{"formula": "cubic cesium perchlorate(100) surface", "sg": "F-43m, no. 216", "xc": "r²SCAN", "γ_surf [J m⁻²]": 0.1}
{"formula": "Cs2Cu3NiF10", "sg": "P-1, no. 2", "xc": "spin-polarised G0W0 from HSE06", "E(lowest unoccupied d) − E_CBM (G₀W₀/HSE06) [eV]": 0.00}
{"formula": "rock-salt MgSe", "sg": "Fm-3m", "xc": "HSE06", "computed Eg (direct) [eV]": 3.52, "observed": "MgSe (zincblende, F-43m): band gap 4.0 eV"}
{"formula": "calcium oxide", "xc": "r²SCAN", "mass density [g/cm^3]": 3.38, "cohesive energy [eV per atom]": 5.68, "observed": "density 3.35 g/cm³ (halite, calculated from molar volume), cohesive energy 1062 kJ/mol, or 5.503 eV per atom (heats of formation)"}
{"formula": "Zr3N4", "sg": "Pnma", "xc": "HSE06", "magnetic moment [μB per atom]": 0.0}
{"formula": "Ag2PdP2O7", "sg": "C2/c, no. 15", "xc": "r2SCAN+rVV10", "bulk elastic modulus [GPa]": 46}
{"formula": "InNb3O9", "sg": "P21, no. 4", "xc": "an optimally tuned hybrid (PBE-based, with a spin-orbit correction)", "computed difference between the minimum direct gap and the fundamental gap with the optimally tuned hybrid functional [eV]": 0.12}
{"formula": "Mg4PdPt", "sg": "I422", "xc": "r²SCAN", "shear modulus [GPa]": 35, "Young's modulus E [GPa]": 90}
{"formula": "NiIn5", "sg": "Pmma, no. 51", "xc": "the RPA on formation and cohesion (on r2SCAN's orbitals)", "cohesive energy E_coh from ACFDT-RPA [eV per atom]": 2.84}
{"formula": "LuAl", "sg": "Pbcm, no. 57", "xc": "r²SCAN", "E_f [eV per atom]": -0.4}
{"formula": "TiV2O4", "sg": "Fd-3m, no. 227", "xc": "PBE0", "magnetic moment [μB per atom]": 0.0}
{"formula": "KMn3O6", "sg": "C2/c, no. 15", "xc": "r2SCAN+U", "E_f [eV per atom]": -2.0}